Computed values

ordered PbS0.5Se0.25Te0.25 (Pm) ((100) plane strained biaxially by +2.25%) was studied in r2SCAN+rVV10, where its volume equals 30 Å3/atom. Within PBEsol, NbZrHf2O8 (Pmm2) ((001) plane strained biaxially by +1.5%) (remark: doubtful) is found to have a density of states within about 0.4 eV of the Fermi energy of 0.253 states/eV per atom.